Calculated properties

MgHf2Ir3(101) in P4/mmm, 12.0 Å thin film | r²SCAN | work function: 3.65 eV
Mg4PdAl, (100) thin film, approximately 10 Å thick, with In on the outermost Mg sites | GGA-PBEsol | work function: 4.07 eV
Zr4N3(100) in I4/mmm, 4.5 Å thin film | HSE (remark: doubtful) | work function: 2.43 eV
Ti5Ru6Sb in Immm, (001) surface, 6.5 Å film | r²SCAN | work function: 4.70 eV
Sc3CoAg2(010) in Cmmm, 13.7 Å thin film | HSE12s | work function: 3.36 eV
MnFe2Co(11-20) in P-6m2, 4.9 Å thin film | vdW-DF-C09 | work function: 3.65 eV
BaIrAs2, (001) film, about 11 Å thick (on the ordered crystal's own axes), with Ru for the outermost Ir | GGA-PBEsol | work function: 3.38 eV
Zr2TiNbN4 in P4mm, (110) surface, 8.9 Å film | r2SCAN+SOC | work function: 2.43 eV